Calculated properties

We ran r2SCAN on P substituting for Sc at the Σ11 (113)[1-10] symmetric tilt grain boundary in L12 Al3Sc (areal solute density 0.9 atoms/nm²) and found that its nearest-neighbor P-Al distance (shortest) is 2.36 Å, its nearest-neighbor P-Sc distance (shortest) is 2.68 Å, its Q_Bader of solute P is -2.44 e and its segregation-induced normal expansion of the grain boundary, relative to the undecorated boundary is -0.05 Å.

We ran ωB97M-V//ωB97X-D3(BJ) on the gas-phase dissociation Mn(EtCp)2⁻ → Mn(EtCp) + EtCp⁻ (remark: not checked against measurements; the double hybrid and the other functionals disagree) and found that its dissociation energy D_0 is 1.83 eV.